Calculated properties

bare Ru(0001), W atom (in C10H24N3W; bonded to 3 N, and to Ru of the surface) of reacted W(NtBu)2(NMe2)2 (split into C10H24N3W (on Ru) and C2H6N (on Ru)), coverage 0.63 per nm² by r2SCAN on r2SCAN+rVV10 geometries (remark: other products may be lower) → ground-state partial charge on W from Bader analysis 1.86 e, Bader charge of W with the core hole (hole charge included) 1.44 e, change in adsorbate Bader electron population from the ground state to the core-hole state (overestimates electron transfer) 1.10
HZO (HfZrO4) [Pc], V_Hf, polar orthorhombic phase, Hf and Zr in alternate (001) planes, charge -3, spin 1/2, about C1 symmetry, nucleus: Hf with 7 O at 2.04 to 2.26 Å, 3.21 Å from the atom with the most spin by DD-PBE0 on HSE06 geometries (remark: this charge is never the stable one) → local spin population from Voronoi analysis -0.002 electrons
amorphous WO3, OH coverage 4.1 nm⁻² (native WOx model), reaction O-H* + MoCl5 → O-MoCl4* + HCl at a full inhibitor layer of butanethiol (bound by BuSH + OH* → C4H9S* + H2O; 4.1 per nm²), less one molecule per cell,, 10 Pa gas pressure, 1.46 nm² cell by transition-state theory on r2SCAN+rVV10 (remark: not checked against measurements; a structure isn't fully relaxed; from a constrained structure, not a true saddle; one patch of a glass that a learned potential made; the constraint may raise the top; the true top may be higher; with estimated vibrations) → base-10 logarithm of the per-site net rate in s⁻¹ at 250 °C, assuming no competing reactions -4.6, base-10 logarithm of the per-site net rate in s⁻¹ at 400 °C, assuming no competing reactions -3.6, base-10 logarithm of the per-site net rate in s⁻¹ at 550 °C, assuming no competing reactions -3.0
strontium-doped HfO2 in the polar Pca2_1 phase, Sr on 3.12% of cation sites with compensating V_O on 1.56% of O sites, (001) film, -3% biaxial strain, Hf31SrO63 SQS cell, homogeneous polarization switching via the tetragonal phase by r2SCAN meta-GGA (remark: not checked against measurements) → activation barrier for ferroelectric switching 82.9 meV per formula unit, ΔE between final and initial polarization states, E_final − E_initial, with dopants kept on their original sites 40.6 meV per formula unit, P_sp (half the switching charge along c) 55.6 μC/cm²
gaseous Nb(NMe2), name: (dimethylamido)niobium by ωB97M-V//ωB97X-D3(BJ) → Nb-centred 5s character of the orbital holding the additional electron in the structurally relaxed anion 86 %, contribution from outside the free atoms' occupied shells to the extra electron's orbital in the optimised anion 9 %, r_rms (added-electron orbital, anion at its optimized geometry) 2.9 Å
substitutional C atom in the top layer of Ti(0001), structural relaxation displaces carbon from the site by BEEF-vdW on rescaled rev-vdW-DF2 geometries (remark: the same calculation in rev-vdW-DF2 missed its lab check on pure metals; magnetic, but relaxed without spin; a whole plane shifted sideways, so it may depend on the slab's size; reference state: metastable, as a structure with a displaced host atom lies over 1 eV lower) → E_segr from a like site at 4.5 Å depth to this site (negative if exothermic) -1.36 eV
5-cation-layer free-standing (110) slab of NaCl-type ZnO (Fm-3m), adsorbate-free by PBEsol on r2SCAN+rVV10 geometries (remark: not checked against measurements; unsure, as the film's gap is nearly or fully closed in r2SCAN+rVV10) → surface energy per unit area (mean of both faces) 1.65 J/m2, ΔE vs. bulk WZ (P63mc) 755.6 meV per cation, abs. face-to-face vacuum-level offset 0.00 eV
amorphous Al2O3 with 7.2 OH per nm², Si2H6 adsorbed, 1.11 nm² cell by r2SCAN+rVV10 (remark: not checked against measurements; includes a surface proton's move; one patch of a glass that a learned potential made; the slab has a lower form) → molecular adsorption energy, E(surface + molecule) − E(surface) − E(molecule) -0.67 eV
gas-phase reaction SiMe3(CF3) → SiMe3 + CF3 by a collision-limit estimate on PBE0-D3(BJ) (remark: not checked against measurements) → log10 of the upper-bound first-order rate constant (s⁻¹) in the high-pressure limit at 200 °C -20.9, log10 of the upper-bound first-order rate constant (s⁻¹) in the high-pressure limit at 300 °C -13.9, log10 of the upper-bound first-order rate constant (s⁻¹) in the high-pressure limit at 400 °C -8.9
Al(CH3CH(CH2)CH3)F2* → Al(CH3CH(CH2)CH3)F* + F* on the Al-terminated RuAl(100) surface by harmonic transition-state theory on optB88-vdW//rev-vdW-DF2 (remark: the same calculation in rev-vdW-DF2 missed its lab check on barriers) → log10 k_fwd (s⁻¹) at 200 °C 2.2, log10 k_fwd (s⁻¹) at 300 °C 4.1, log10 k_fwd (s⁻¹) at 400 °C 5.4, log10 k_b (s⁻¹ per site, unit coverages) at 300 °C 10.5, common logarithm of the reaction probability per molecule striking the surface from the gas at 300 °C 0.0
zinc blende SiGe, V_Ge, an ordered alloy, charge -3, spin 1/2, about C2v symmetry, nucleus: Ge with 4 Si at 2.40 to 2.43 Å, 6.51 Å from the atom with the most spin, mean of 2 alike by HSE06 hybrid DFT (remark: a lower, rearranged state exists; the state is in doubt) → local spin population from Voronoi analysis 0.016 electrons, net s-electron spin within the atom's projector augmented-wave sphere 0.002 electrons, p-projected spin magnetization within the atom's PAW sphere 0.008 electrons, d-projected spin magnetization within the atom's PAW sphere 0.001 electrons
hafnia (HfO2) [Pca21], Au_Hf by r2SCAN with HSE06 band edges (remark: spin-orbit coupling matters here, and is left out; less sure for a partly filled d or f shell; the host's gap may be too narrow) → (2-/3-) CTL above the VBM 3.46 eV, (2-/3-) CTL below the CBM 2.63 eV
Al_Hf at the head-to-tail 90° (011) DW in o-HfO2 (Pca21), b↔c twin, operation (a,c,b), charge state -1, defect at (0.5, 0.5, 0) in the nonpolar parent cell, one defect per 74 Å² of domain wall by r2SCAN on r2SCAN+rVV10 geometries (remark: not checked against measurements; the two domains differ here, though by symmetry they shouldn't; the periodic cell distorts the wall's potential step; uncorrected for its images' field, which can attract the wall) → magnitude of the energy change of the defect from one domain to the other 0.041 eV
Ti3Al [P63/mmc], antisite disorder, long-range order parameter 0.00, where 1 is ordered and 0 random by DFT (PBEsol) → N(E_F) 0.97 states/(eV atom), energy per atom relative to the perfect crystal 0.103 eV/atom
interstitial Ru in amorphous SiOCN containing 11% H, charge 0 e, most stable site in each amorphous cell, cell-averaged by PBEsol on r2SCAN geometries (remark: not checked against measurements; the glass is a bond-switching model; this method may prefer other sites) → formation energy with μ_Ru = E(bulk Ru) 3.33 eV, solution energy relative to a free Ru atom -4.44 eV
HfCl4 on the bare niobium (110) surface, 0.81 intact molecules per nm² by vdW-DF2 (remark: the same calculation in r2SCAN+rVV10 missed its lab check; partly dissociated, with a bond stretched by over 18%; at best metastable, as a reacted form is lower in r2SCAN+rVV10) → adsorption energy E_ads (negative = exothermic) -1.83 eV
gaseous MoCpH(CO)3 by PBE0-D3(BJ) → dipole moment 4.08 D, HOMO level -6.60 eV, calculated HOMO–LUMO gap 5.54 eV, zero-point vibrational correction 308.8 kJ mol⁻¹, entropy at 298 K and standard pressure 453 J/(mol K), strongest IR band position (harmonic) 2051 cm⁻¹
reaction W((CH3)3CN)* → W(CH3C(CH2)(CH3)N)* + H* on Si-terminated tetragonal WSi2(112) by harmonic transition-state theory on RPBE//rev-vdW-DF2 → log10 k_fwd (s⁻¹) at 200 °C -10.5, log10 k_fwd (s⁻¹) at 300 °C -6.6, log10 k_fwd (s⁻¹) at 400 °C -3.8, log10 k_b (s⁻¹ per site, unit coverages) at 300 °C -4.1
Fe_W–H_ad complex in free-standing monolayer 2H-WSe2 by rev-vdW-DF2 (remark: the same atoms are lower as another defect; its spin or shape changed in this method; not checked against measurements) → formation energy when neutral (from bcc Fe, H2 gas and bcc W) 2.65 eV
RhCp adsorbed on Rh(111) precovered with 7.9 CO per nm², 1.01 nm² cell by rev-vdW-DF2 → total net Bader charge summed over the adsorbate atoms 0.62 e, adsorption-induced work function shift Δφ -1.31 eV, highest-frequency harmonic mode of the adsorbate 3160 cm⁻¹
beta-silicon nitride, O_i-O_N complex, charge 0, Cs symmetry, atom: the defect's O with the longer distance to its nearest Si, with 2 Si as neighbours by r2SCAN meta-GGA → largest wavenumber from the one-atom partial Hessian (rest of the lattice frozen) 866 cm⁻¹, Einstein wavenumber along the intermediate principal axis (all other atoms fixed) 521 cm⁻¹, lowest vibrational wavenumber from the single-atom partial Hessian (all other atoms frozen) 362 cm⁻¹
gas-phase reaction BBr3 → BBr2 + Br by r2SCAN+rVV10//PBE0-D3(BJ) (remark: not checked against measurements) → enthalpy of reaction at 298 K 400.3 kJ mol⁻¹
Al3Ti [I4/mmm], W on Ti's site, D022 structure by DFT (PBEsol) (remark: not checked against measurements) → ΔE_f relative to the most stable W site (Al-rich limit set by E_f = 0 for a native defect) 0.00 eV, ΔE_f relative to the most stable W site (Ti-rich limit set by E_f = 0 for a native defect) 0.00 eV, ΔE_f relative to the most stable W site (midpoint chemical potentials) 0.00 eV
initially unpassivated copper (110) surface with chlorine adsorbed to an areal density of 2.8 atoms/nm², removal of one surface atom as Cu(g), surface area of 0.72 nm² per cell by RPBE//r2SCAN+rVV10 (remark: not checked against measurements; an upper bound) → ΔE_removal at the most favorable site found, with any ligands drawn from the surface 3.29 eV
surface-hydroxylated m-ZrO2(-111) having 4.5 bridging hydroxyls (OH) per nm² and then taking up 1.5 HCl/nm², surface area of 1.33 nm² per cell by r2SCAN+rVV10 (remark: a rebuilt layer, which a real surface needn't reach) → mean QTAIM (Bader) atomic charge in the starting surface, surface O subsequently bonded to 1 added H -1.26 e, mean QTAIM (Bader) atomic charge of surface O in the modified surface, 1 added H attached -1.24 e, mean interatomic distance, prior to modification, along the O–Zr back bonds that stay intact, for surface O binding 1 added H 2.366 Å, mean bond distance from surface O carrying 1 added H to its back-bonded Zr neighbours, intact bonds, after modification 2.310 Å
the aqueous cleavage of the Si-Si bond of Si(SiH3)2(OH)-SiH3 (a cluster model of silicon) by water, 2 further explicit waters, in pure water, direct path with no adduct by PBE0-D3(BJ)/SMD//B3LYP-D4 (remark: this method missed its lab check) → Gibbs energy of activation at 25 °C taken as the largest increase from the reactants or any preceding minimum 118.6 kJ mol⁻¹, log10 of the Eyring rate constant per bond (s⁻¹) in pure water at 25 °C -8.0
hydrogen transfer from adsorbed CH3C to the N-terminated ε-TaN(10-11) surface to form adsorbed CH2C by RPBE//rev-vdW-DF2 (remark: not checked against measurements) → ΔE_rxn (species adsorbed separately) -0.26 eV
amorphous oxide with a metal composition of In:Ga:Zn = 4:1:1, O atom (bonded to 2 In and 1 Zn at 1.93 to 2.08 Å), pristine, quenched model 1 by HSE06 on r2SCAN geometries (remark: such values missed their lab check; a learned potential made the glass) → ¹⁷O NMR quadrupolar coupling parameter C_Q 5.30 MHz
hydroxylated (101) face of α-cristobalite SiO2 with 4.9 OH nm⁻² present as single silanols, band of the O-H stretch of OH bonded to Si (one mode per cell) at the reacting site after the step O-HfCl3* + NH3 → O-HfCl2(NH2)* + HCl (earlier: HfCl4 binds at O-H and loses Cl as HCl), in-plane cell area of 1.6 nm² by DFT (PBEsol) (remark: not checked against measurements; the product may have lower forms; rough, from few k-points) → infrared intensity per cell, sum of the two in-plane polarizations 390 km/mol
HfCl4 adsorbed on Si(111), with one F on each top Si atom, coverage 0.87 per nm², reacted: split into HfFCl3 (with F from the surface, on F) and Cl (on Si), 1 Hf-Cl bond opened by rev-vdW-DF2//r2SCAN+rVV10 (remark: not checked against measurements; an idealized termination; other products may be lower) → adsorption energy with surface reaction, referenced to the gas-phase molecule (exothermic negative) -0.35 eV
bcc Mo(110) metal-to-metal contact with an interfacial layer of melt-quenched MoO2, ca. 14 Å thick, most stable of 3 small samples, stacking sequence given bottom to top, close-packed rows aligned by RPBE (remark: the same calculation in r2SCAN missed its lab check; a learned potential made the glass) → rigid-separation work at the weakest cleavage plane 1.86 J/m2, relaxed separation work at the cut weakest under rigid separation 0.60 J/m2, W_sep (rigid), lower Mo to MoO2 9.41 J/m2, unrelaxed work of separation of the MoO2/upper Mo interface 5.74 J/m2
aqueous SiF3-OSi(OH)3 + H3PO4 reaction (Si–O cleavage, SiO2 cluster model), plus 3 explicit H2O, etchant conc. 1 M, proceeding associatively by ωB97M-V/SMD//B3LYP-D4 (remark: this method missed its lab check) → electronic energy change on forming the reactant complex from the isolated reactants -56.7 kJ mol⁻¹, TS1 electronic energy relative to infinitely separated reactants (Si-O bond forming, H transferring) -56.8 kJ mol⁻¹, electronic energy of adduct IM1 with respect to the separated reactants -74.8 kJ mol⁻¹, E_elec of the Si–O bond-forming transition state TS2 relative to the sum of the isolated reactant energies -40.0 kJ mol⁻¹, E_el(INT2, adduct) − E_el(separated reactants) -67.3 kJ mol⁻¹, electronic energy of the third transition state (hydrogen transfer) with respect to the separated reactants -59.6 kJ mol⁻¹